compound  space group  system  method  DOS near EF (about ±0.4 eV) [states/eV per atom]
CaLa2Ag6  P6/mmm  -  r2SCAN  0.647
W2ReO9  Cmmm, No. 65  V_O (q = 0) center (site 4 of 4), calculated in a cell of 24 atoms  r2SCAN  0.344
In5S8  I-4m2  Al substituting for In (4-fold site), 1 in 10  HISS  0.563
ordered Zr0.75Ti0.25N  I4/mmm, No. 139  C_N center (next to 1 Ti and 5 Zr), 1/16 substitution  LDA  0.379